Rb3Mg2SnF9 [P-3m1] by r2SCAN shifted to the HSE06 gap => refractive index at 589 nm (across c) 1.59, refractive index at 589 nm (along c) 1.58
C14H15NOS [Pc] by r2SCAN+rVV10 shifted to the HSE06 gap => refractive index at 589 nm (at 5° from c) 1.71, refractive index at 589 nm (along b) 1.83, refractive index at 589 nm (nearly perpendicular to the bc plane) 1.97
C16H12N6Pd [P21/c] by r2SCAN+rVV10 shifted to the HSE06 gap => refractive index at 589 nm (along c) 1.79, refractive index at 589 nm (along b) 1.93, refractive index at 589 nm (perpendicular to the bc plane) 2.32
Cs2Na12S7 [P-3] by r2SCAN shifted to the HSE06 gap => refractive index at 589 nm (across c) 1.98, refractive index at 589 nm (along c) 1.99
C6H18FeHgN4S5Sb2 [P-1] by r2SCAN+rVV10 shifted to the HSE06 gap => refractive index at 589 nm (at 61° from a) 2.11, refractive index at 589 nm (at 26° from c) 2.15, refractive index at 589 nm (at 42° from a) 2.31
Ba2ZnSi2O7 [C2/c] by r2SCAN shifted to the HSE06 gap => refractive index at 589 nm (at 47° from a) 1.71, refractive index at 589 nm (at 26° from c) 1.72, refractive index at 589 nm (along b) 1.73
KAgHfCl6 [P-31c] by r2SCAN+rVV10 shifted to the HSE06 gap => refractive index at 589 nm (across c) 1.79, refractive index at 589 nm (along c) 1.76
AgCoPO4 [I-4] by r2SCAN+U shifted to the HSE06 gap => refractive index at 589 nm (across c) 1.72, refractive index at 589 nm (along c) 1.71
SrCa2SnSe4 [P2/m] by r2SCAN+rVV10 shifted to the HSE06 gap => refractive index at 589 nm (at 11° from a) 2.83, refractive index at 589 nm (along b) 2.88, refractive index at 589 nm (at 30° from c) 2.90
Ra3Tc2O8 [R-3m] by r2SCAN shifted to the HSE06 gap => refractive index at 589 nm (across c) 2.09, refractive index at 589 nm (along c) 2.12
LiTl2AgTe4 [I-4] by r2SCAN+rVV10 shifted to the HSE06 gap => refractive index at 589 nm (across c) 2.99, refractive index at 589 nm (along c) 3.03
NaPbO(AsO4) [C2/c] by r2SCAN shifted to the HSE06 gap => refractive index at 589 nm (nearly perpendicular to the bc plane) 1.92, refractive index at 589 nm (along b) 1.96, refractive index at 589 nm (at 4° from c) 2.04